DFT results

1. HfO<sub>2</sub> (hafnium oxide) (Pca2<sub>1</sub>, #29), Ti<sub>Hf</sub>-H<sub>i</sub> pair, charge 0, spin 1/2, about C1 symmetry, nucleus: O with 1 Ti at 2.08 Å and 3 Hf at 2.12 to 2.22 Å, 2.08 Å from the atom with the most spin: HSE06 (remark: the electron may be partly the host's own) principal ¹⁷O hyperfine value (smallest in size) -1.75 MHz, principal ¹⁷O hyperfine value (middle in size) 5.04 MHz, principal ¹⁷O hyperfine value (largest in size) 5.22 MHz, core-polarization part of the isotropic ¹⁷O hyperfine coupling 0.45 MHz